Computed values

At the r2SCAN+rVV10 level, non-polar orthorhombic (Pbcn) HfO2 with Gd on 6.25% of the cation sites and compensating vacancies on 1.56% of the O sites (clamped to the polar phase's (001) plane at -3% biaxial strain, in its own lowest orientation, one quasi-random Hf30Gd2O63 cell) shows an average Bader charge per Gd atom of 2.21 e, an average Bader charge per Hf atom of 2.72 e and an average Bader charge per O atom of -1.37 e.
According to r2SCAN+rVV10, polar o-HfO<sub>2</sub> with 12.5% of the cations replaced by Gd and 3.12% of the O sites left vacant as compensation (epitaxially strained to the (111) plane of the polar phase at 0% biaxial strain, in its own lowest-energy orientation, single Hf<sub>28</sub>Gd<sub>4</sub>O<sub>62</sub> SQS) has an average Bader charge per Gd atom of 2.21 e, an average Bader charge per Hf atom of 2.72 e and an average Bader charge per O atom of -1.37 e.